Computed values

According to DFT (r2SCAN), a periodically ordered alloy containing 1 As_Si per 16 Si lattice sites in elemental silicon (Si) in Fd3̄m, cubic (Si₁₅As (F4̄3m), uncharged cell, stretched in the [111] direction with all other strains free to relax) has a stored elastic energy at 15% elongation of 187.8 meV/atom, a stored elastic energy at 17.5% elongation of 240.5 meV/atom, a stored elastic energy at 20% elongation of 293.7 meV/atom and a stored elastic energy at 22.5% elongation of 344.5 meV/atom.

According to DFT (r2SCAN), Ga2O3 in C2/m (β-gallia-type structure, axes b < c < a, β = 104°, in tension along [10-1], other stresses relaxed) has a stored elastic energy at 1% elongation of 0.6 meV/atom, a stored elastic energy at 2.5% elongation of 4.1 meV/atom, a stored elastic energy at 5% elongation of 15.9 meV/atom, a stored elastic energy at 7.5% elongation of 34.2 meV/atom and a stored elastic energy at 8.8% elongation of 45.4 meV/atom.

At the DFT (r2SCAN) level, gallium monoarsenide (GaAs) in F4̄3m, cubic (under [100] uniaxial tensile stress) shows a stored elastic energy at 15% elongation of 141.1 meV/atom, a stored elastic energy at 17.5% elongation of 190.2 meV/atom, a stored elastic energy at 20% elongation of 245.0 meV/atom, a stored elastic energy at 22.5% elongation of 304.6 meV/atom, a stored elastic energy at 25% elongation of 367.5 meV/atom and a stored elastic energy at 27.5% elongation of 432.7 meV/atom.

According to DFT (r2SCAN), W in Im-3m (in uniaxial strain normal to (110), lateral lattice held) (remark: past the first instability in r2SCAN) has a stored elastic energy at 24% elongation of 899.7 meV/atom, a stored elastic energy at 27% elongation of 1065.9 meV/atom, a stored elastic energy at 30% elongation of 1232.8 meV/atom and a stored elastic energy at 33% elongation of 1397.8 meV/atom.

At the DFT (r2SCAN) level, TiN in Fm-3m (in shear on (110) along [001], other stresses relaxed) shows a strain energy at 21% shear strain of 239.1 meV/atom, a strain energy at 24.5% shear strain of 327.6 meV/atom and a strain energy at 28% shear strain of 430.7 meV/atom.

At the DFT (r2SCAN) level, TaN in P-6m2 (WC-type structure, in biaxial tension in (11-20), equal strains in the plane, free along its normal) shows an energy relative to the unstrained crystal at 12% in-plane biaxial strain of 587.1 meV/atom, an energy relative to the unstrained crystal at 14% in-plane biaxial strain of 741.7 meV/atom and an energy relative to the unstrained crystal at 16% in-plane biaxial strain of 865.0 meV/atom.

According to DFT (r2SCAN), silicon(IV) oxide (SiO₂) in P3₁21, trigonal (α-quartz type, under purely uniaxial tensile stress along [0001]) has a stored elastic energy at 13.8% elongation of 73.0 meV/atom, a stored elastic energy at 15% elongation of 88.1 meV/atom, a stored elastic energy at 17.5% elongation of 123.5 meV/atom, a stored elastic energy at 20% elongation of 166.3 meV/atom, a stored elastic energy at 22.5% elongation of 216.8 meV/atom and a stored elastic energy at 25% elongation of 275.1 meV/atom.

At the DFT (r2SCAN) level, Ag in Fm-3m (in shear on (001) along [100], other stresses relaxed) shows a strain energy at 12.2% shear strain of 26.2 meV/atom and a strain energy at 14% shear strain of 30.6 meV/atom.

At the DFT (r2SCAN) level, CaF2 in Fm-3m (fluorite-type structure, in shear on (001) along [100], other stresses relaxed) shows a strain energy at 21% shear strain of 64.9 meV/atom.

At the DFT (r2SCAN) level, CoSi2 in Fm-3m (fluorite-type structure, in tension along [210], other stresses relaxed) shows a stored elastic energy at 1% elongation of 0.6 meV/atom, a stored elastic energy at 2.5% elongation of 4.2 meV/atom, a stored elastic energy at 5% elongation of 16.5 meV/atom, a stored elastic energy at 7.5% elongation of 35.7 meV/atom and a stored elastic energy at 10% elongation of 61.0 meV/atom.

At the DFT (r2SCAN) level, molybdenum (Mo) in Im3̄m, cubic (under [110] uniaxial tensile stress) shows a stored elastic energy at 15% elongation of 262.9 meV/atom, a stored elastic energy at 17.5% elongation of 341.7 meV/atom and a stored elastic energy at 20% elongation of 427.3 meV/atom.

At the DFT (r2SCAN) level, Nb in Im-3m (in shear on (123) along [-1-11], other stresses relaxed) shows a strain energy at 1.4% shear strain of 0.2 meV/atom.

According to DFT (r2SCAN), a periodically ordered alloy containing 1 Mn_Al per 8 Al lattice sites in aluminium nitride (AlN) in P6₃mc, hexagonal (wurtzite, charge-neutral Al₇MnN₈ supercell, space group P3m1, uniaxial tension along [0001], other stress components relaxed) has a stored elastic energy at 1% elongation of 0.8 meV/atom, a stored elastic energy at 2.5% elongation of 5.4 meV/atom, a stored elastic energy at 5% elongation of 21.2 meV/atom, a stored elastic energy at 7.5% elongation of 47.4 meV/atom, a stored elastic energy at 10% elongation of 85.9 meV/atom and a stored elastic energy at 12.5% elongation of 135.4 meV/atom.

At the DFT (PBEsol) level, elemental iron (Fe) in Im3̄m, cubic (shear plane (110), shear direction [11̄0], remaining stresses zero) shows a strain energy at 21% shear strain of 92.7 meV/atom and a strain energy at 24.5% shear strain of 118.4 meV/atom.

According to DFT (r2SCAN), zinc monoxide (ZnO) in P6₃mc, hexagonal (wurtzite, uniaxial tension along [21̄1̄0], all other stress components relaxed) has a stored elastic energy at 15% elongation of 83.2 meV/atom, a stored elastic energy at 17.5% elongation of 107.6 meV/atom, a stored elastic energy at 18.8% elongation of 119.8 meV/atom and a stored elastic energy at 20% elongation of 131.2 meV/atom.

At the DFT (r2SCAN) level, titanium disilicide (TiSi₂) in Fddd, orthorhombic (C54 phase, b < a < c, (001)[010] shear, all other stress components relaxed) (remark: past the first instability in r2SCAN) shows a strain energy at 24.5% shear strain of 276.8 meV/atom and a strain energy at 28% shear strain of 347.3 meV/atom.

According to DFT (r2SCAN), lanthanum(III) oxide (La₂O₃) in P3̄m1, trigonal (A-type structure, in shear on (0001) along [-12-10], other stresses relaxed) (remark: the indices depend on the axes' setting, which may be turned 180° about c from the usual one) has a strain energy at 1.4% shear strain of 0.4 meV/atom, a strain energy at 3.5% shear strain of 2.5 meV/atom, a strain energy at 7% shear strain of 9.9 meV/atom, a strain energy at 10.5% shear strain of 21.6 meV/atom, a strain energy at 14% shear strain of 36.5 meV/atom and a strain energy at 17.5% shear strain of 53.1 meV/atom.

According to DFT (r2SCAN), zirconium boride (ZrB₂) in P6/mmm, hexagonal (AlB₂-type crystal, [1̄21̄0] shear loading on (101̄1), cell otherwise free to relax) has a strain energy at 1.4% shear strain of 1.6 meV/atom, a strain energy at 3.5% shear strain of 10.1 meV/atom, a strain energy at 7% shear strain of 40.2 meV/atom, a strain energy at 10.5% shear strain of 89.1 meV/atom, a strain energy at 14% shear strain of 154.5 meV/atom and a strain energy at 17.5% shear strain of 233.8 meV/atom.

At the DFT (r2SCAN) level, elemental tantalum (Ta) in Im3̄m, cubic (under equibiaxial tensile strain in the (100) plane, relaxed along the normal) shows an energy relative to the unstrained crystal at 0.8% in-plane biaxial strain of 1.6 meV/atom, an energy relative to the unstrained crystal at 2% in-plane biaxial strain of 10.0 meV/atom, an energy relative to the unstrained crystal at 3% in-plane biaxial strain of 21.6 meV/atom, an energy relative to the unstrained crystal at 3.5% in-plane biaxial strain of 28.6 meV/atom, an energy relative to the unstrained crystal at 3.8% in-plane biaxial strain of 32.2 meV/atom and an energy relative to the unstrained crystal at 4% in-plane biaxial strain of 35.7 meV/atom.

According to DFT (r2SCAN), Si3N4 in P63/m (β-Si3N4-type structure, in tension along [2-1-10], other stresses relaxed) has a stored elastic energy at 1% elongation of 1.1 meV/atom, a stored elastic energy at 2.5% elongation of 6.9 meV/atom, a stored elastic energy at 5% elongation of 27.7 meV/atom, a stored elastic energy at 7.5% elongation of 62.0 meV/atom, a stored elastic energy at 10% elongation of 108.9 meV/atom and a stored elastic energy at 12.5% elongation of 167.6 meV/atom.

According to DFT (r2SCAN), an ordered alloy with Ga on 1 of 4 In sites in InP in F-43m (neutral In3GaP4 cell of symmetry P-43m, in tension along [111], other stresses relaxed) has a stored elastic energy at 1% elongation of 0.9 meV/atom, a stored elastic energy at 2.5% elongation of 5.8 meV/atom, a stored elastic energy at 5% elongation of 22.5 meV/atom, a stored elastic energy at 7.5% elongation of 49.3 meV/atom, a stored elastic energy at 10% elongation of 84.6 meV/atom and a stored elastic energy at 12.5% elongation of 126.4 meV/atom.

According to DFT (r2SCAN), barium titanium oxide (BaTiO₃) in P4mm, tetragonal (tetragonal perovskite structure, in tension along [100], other stresses relaxed) (remark: in r2SCAN the structure is unstable, or nearly so, even before it's strained) has a stored elastic energy at 30% elongation of 369.9 meV/atom and a stored elastic energy at 32.5% elongation of 408.3 meV/atom.

According to DFT (r2SCAN), elemental ruthenium (Ru) in Fm3̄m, cubic (under [111] uniaxial tensile stress) (remark: past the first instability in r2SCAN) has a stored elastic energy at 20% elongation of 604.5 meV/atom, a stored elastic energy at 22.5% elongation of 707.5 meV/atom and a stored elastic energy at 25% elongation of 807.1 meV/atom.

At the DFT (r2SCAN) level, carbon (C) in Fd3̄m, cubic (shear plane (110), shear direction [11̄0], remaining stresses zero) shows a strain energy at 1.4% shear strain of 1.7 meV/atom, a strain energy at 3.5% shear strain of 10.7 meV/atom, a strain energy at 7% shear strain of 42.8 meV/atom, a strain energy at 10.5% shear strain of 96.1 meV/atom, a strain energy at 14% shear strain of 170.5 meV/atom and a strain energy at 17.5% shear strain of 265.3 meV/atom.

At the DFT (r2SCAN) level, lithium metaniobate (LiNbO₃) in R3c, rhombohedral (LiNbO₃-type crystal, [11̄00] shear loading on (0001), cell otherwise free to relax) shows a strain energy at 15% shear strain of 37.4 meV/atom, a strain energy at 15.8% shear strain of 40.5 meV/atom, a strain energy at 16.6% shear strain of 44.0 meV/atom and a strain energy at 17.5% shear strain of 47.3 meV/atom.

At the DFT (r2SCAN) level, nickel monoaluminide (NiAl) in Pm3̄m, cubic (under uniaxial strain perpendicular to (111), in-plane lattice parameters fixed) shows a stored elastic energy at 1.2% elongation of 1.8 meV/atom, a stored elastic energy at 3% elongation of 10.6 meV/atom, a stored elastic energy at 6% elongation of 39.0 meV/atom, a stored elastic energy at 9% elongation of 80.5 meV/atom and a stored elastic energy at 12% elongation of 131.4 meV/atom.

According to DFT (r2SCAN), ruthenium monoaluminide (RuAl) in Pm3̄m, cubic (under [111] uniaxial tensile stress) (remark: run without spin, though a magnetic state lies lower at the highest stress; past the first instability in r2SCAN) has a stored elastic energy at 15% elongation of 187.7 meV/atom, a stored elastic energy at 17.5% elongation of 234.5 meV/atom, a stored elastic energy at 20% elongation of 280.8 meV/atom, a stored elastic energy at 22.5% elongation of 326.1 meV/atom, a stored elastic energy at 25% elongation of 370.8 meV/atom and a stored elastic energy at 27.5% elongation of 415.1 meV/atom.

At the DFT (r2SCAN) level, nickel monosilicide (NiSi) in Pnma, orthorhombic (MnP-type phase, cell edges b < a < c, uniaxial strain ⊥ (100), laterally clamped) shows a stored elastic energy at 18% elongation of 239.7 meV/atom, a stored elastic energy at 21% elongation of 303.3 meV/atom, a stored elastic energy at 24% elongation of 367.1 meV/atom and a stored elastic energy at 27% elongation of 428.0 meV/atom.

According to DFT (r2SCAN), WSi2 in I4/mmm (C11b structure, in shear on (001) along [100], other stresses relaxed) (remark: past the first instability in r2SCAN) has a strain energy at 24.5% shear strain of 493.7 meV/atom, a strain energy at 26.2% shear strain of 554.4 meV/atom and a strain energy at 28% shear strain of 611.4 meV/atom.

At the DFT (r2SCAN) level, germanium (Ge) in Fd3̄m, cubic (under isotropic tensile stress) shows a stored elastic energy at 12% mean normal strain of 430.8 meV/atom, a stored elastic energy at 14% mean normal strain of 548.7 meV/atom, a stored elastic energy at 16% mean normal strain of 672.3 meV/atom, a stored elastic energy at 18% mean normal strain of 799.2 meV/atom and a stored elastic energy at 20% mean normal strain of 928.0 meV/atom.

At the DFT (r2SCAN) level, a periodically ordered alloy containing 1 Al_Ga per 2 Ga lattice sites in gallium mononitride (GaN) in P6₃mc, hexagonal (wurtzite-type, uncharged GaAlN₂ cell in space group P3m1 with full (0001) monolayers of Al, [0001] tensile loading with all other stresses relaxed to zero) shows a stored elastic energy at 15% elongation of 238.8 meV/atom, a stored elastic energy at 16.2% elongation of 270.1 meV/atom and a stored elastic energy at 17.5% elongation of 299.9 meV/atom.

According to DFT (r2SCAN), magnesium monoxide (MgO) in Fm3̄m, cubic (under [100] uniaxial tensile stress) (remark: past the first instability in r2SCAN) has a stored elastic energy at 12.5% elongation of 73.7 meV/atom, a stored elastic energy at 15% elongation of 96.5 meV/atom, a stored elastic energy at 17.5% elongation of 119.7 meV/atom, a stored elastic energy at 20% elongation of 142.8 meV/atom and a stored elastic energy at 22.5% elongation of 165.5 meV/atom.